Simulation summary

PdTi2Si2 (space group P4/mbm) / optB88-vdW (remark: doubtful: it includes the strain energy of another functional's geometry) / E_form: -0.69 eV atom⁻¹